{"compound": "amorphous indium-gallium oxide (1:2 In:Ga)", "system": "O atom (of those within 4 Å) whose 1s level changes most at an O vacancy holding one H (charge -1; with two electrons trapped on metals)", "method": "r2SCAN ΔSCF", "remark": "not checked against measurements; a learned potential made the glass; without the cell's charged background, about 0.2 eV higher per unit of positive charge; some sites may ionize in a larger cell; most sites are probably less stable than at charge +1", "O 1s BE shift vs. the defect-free film's O mean (average of 5 sites) [eV]": -0.40, "minimum ΔE_B(O 1s) over 5 sites, referenced to the mean for O in the defect-free film [eV]": -1.14, "maximum ΔE_B(O 1s) over 5 sites, referenced to the mean for O in the defect-free film [eV]": 0.05}
{"compound": "hydroxylated (-111)-oriented monoclinic HfO2 surface with 2.3 × 10¹⁴ terminal and 2.3 × 10¹⁴ bridging OH per cm²", "system": "band of the skeletal bend at N bonded to two C, Hf and Si (mixed with the skeletal bend at Si bonded to two C, N and O; one mode per cell) at the reacting site after the step O-H* + SiMe2(NMe2)2 → O-SiMe2(NMe2)* + HNMe2, in-plane cell area of 1.3 nm²", "method": "r2SCAN+rVV10", "remark": "not checked against measurements; the product may have lower forms", "per-cell infrared absorption intensity for light polarized normal to the surface [km/mol]": 0.0}
{"compound": "an interstitial O2 molecule in amorphous InGaZnO4 (cooled at 270 K/ps)", "system": "at a site beside a void where it rests at charge 0 as a triplet O2 molecule, with O bonded to no metal, and O bonded to no metal, Fermi level at the conduction band minimum, against O2 gas", "method": "HSE", "remark": "a learned potential made the glass; not checked against measurements, and a related check on crystals missed; without dispersion; one site in one model; includes a lasting rearrangement of the glass", "energy required to form the defect in charge state -1 [eV]": 0.26, "energy required to form the defect in charge state -2 [eV]": -0.14}
{"compound": "gas-phase reaction Zr(OMe)4 + NH3 → Zr(NH2)(OMe)3 + MeOH", "method": "ωB97M-V//PBE0-D3(BJ)", "remark": "not checked against measurements", "reaction enthalpy change, ΔH_rxn (298 K) [kJ/mol]": 76.8, "free energy change ΔG for the reaction at 298 K, 1 bar [kJ/mol]": 67, "free energy change ΔG for the reaction at 500 K, 1 bar [kJ/mol]": 57, "free energy change ΔG for the reaction at 700 K, 1 bar [kJ/mol]": 47}
{"compound": "gaseous C6H5Cl⁻", "system": "doublet, much stretched, anion of: chlorobenzene", "method": "ωB97X-D3(BJ)", "remark": "the ion is at best metastable", "zero point energy (ZPE) [eV]": 2.382}
{"compound": "HCOOH(a) → HCO(a) + OH(a) on the nickel (111) surface", "method": "rev-vdW-DF2", "remark": "not checked against measurements", "energy of reaction with all species adsorbed separately [eV]": -0.20}
{"compound": "CH3CH(CH2)CH3 transfer from Al(CH3CH(CH2)CH3)3Cl* to the Al/Sc-terminated Al3Sc(111) surface to give Al(CH3CH(CH2)CH3)2Cl* and CH3CH(CH2)CH3*", "method": "RPBE//rev-vdW-DF2", "barrier height from the adsorbed reactant to the transition state [eV]": 0.80}
{"compound": "amorphous multicomponent oxide with In, Ga and Zn cations in a mole ratio of 1:1:2", "system": "O atom (bonded to 2 Ga and 2 Zn at 1.89 to 2.09 Å), quenched structure 6, no defects", "method": "LAK on r2SCAN geometries", "remark": "such values missed their lab check; a learned potential made the glass", "¹⁷O C_Q [MHz]": 2.10}
{"compound": "a-SiN:H with 20 at.% H (Si44N62H26 model)", "system": "reaction Si-N + H2O → Si-OH + H-N of one molecule with one Si-N bond, a single typical 1.8 Å bond between the attacked Si (bound to 4 N) and the leaving N (bound to 3 Si, angles to the bond 113° and 140°)", "method": "r2SCAN on r2SCAN+rVV10 geometries", "remark": "barely checked against measurements; the glass is a bond-switching model; probably about 0.2 eV too low, to judge by coupled cluster on molecules; the attacked bond doesn't fully break; includes a lasting rearrangement of the glass", "TS energy (relative to the isolated molecule and bare glass) [eV]": 2.14}
{"compound": "ZnO in the wurtzite structure", "system": "stress-free, single domain", "method": "LDA", "remark": "may be wrong, to judge by measurements", "piezo coefficient d33 [pm/V]": 11.7, "piezo coefficient d31 [pm/V]": -5.9, "piezo coefficient d15 [pm/V]": -14.1, "effective piezoelectric coefficient d33,f of a clamped film along c [pm/V]": 5.51}
{"compound": "an antiparallel bilayer of SnS2 on GaS with its upper layer shifted 1/6 of the cell's long diagonal from AbbA AcB stacking", "system": "sites lettered from the bottom, anions in capitals, strained to a common lattice, AbbA BaC is at 1/3", "method": "r2SCAN+rVV10", "remark": "not checked against measurements", "energy with respect to the AbbA BaC stacking configuration [meV per unit cell]": 42.53, "distance from the top atomic plane of the lower layer to the bottom atomic plane of the upper layer [Å]": 3.514, "potential step ΔV (upper minus lower vacuum) [mV]": -16.1}
{"compound": "pyridine adsorbed on Si(111), with one CH3 on each top Si atom", "system": "coverage 0.87 per nm², intact", "method": "r2SCAN+rVV10", "surface deformation energy [eV]": 0.00, "distortion energy of the adsorbate, E_dist,ads [eV]": 0.00, "interaction term of the adsorption energy, with adsorbate and surface in their deformed geometries [eV]": -0.34, "nonlocal vdW term of the adsorption energy [eV]": -0.23}
{"compound": "the reaction SiH2CH3* → CH3* + SiH2* on Cu(111)", "method": "harmonic transition-state theory on r2SCAN+rVV10//rev-vdW-DF2", "remark": "the same calculation in rev-vdW-DF2 missed its lab check on barriers", "200 °C forward rate constant, log10(k/s⁻¹)": -1.4, "300 °C forward rate constant, log10(k/s⁻¹)": 1.0, "400 °C forward rate constant, log10(k/s⁻¹)": 2.7, "log10(k_rev/s⁻¹) at 300 °C, per site at unit coverages": 8.0}
{"compound": "unsupported 5-cation-layer ZrO2 (111) slab cleaved from the cubic Fm-3m phase", "system": "H2O adsorbed on both faces, 2 per 45 Å² on each", "method": "LDA on r2SCAN+rVV10 geometries", "remark": "the same calculation in r2SCAN+rVV10 missed its lab check; the film left that phase as it relaxed, and what it became depends on the search; the bare film was held to its symmetry", "ΔE per adsorbed H2O with respect to the clean film (negative when adsorption is favored) [eV]": -1.591}
{"compound": "reaction Ru(CH3)F4* + H* → RuF4* + CH4* on the Ru(0001) surface", "method": "r2SCAN+rVV10//rev-vdW-DF2", "remark": "the same calculation in rev-vdW-DF2 missed its lab check", "E_act vs. separately adsorbed reactants [eV]": 1.48}
{"compound": "layered hexagonal phase of GaN containing magnesium at 8.33% and silicon at 8.33% of the cation sites, constrained to stay flat", "system": "σ = 0, single SQS configuration, Ga40Mg4Si4N48", "method": "LDA", "remark": "not checked against measurements", "energy relative to the wurtzite phase [meV per formula unit]": 428.1}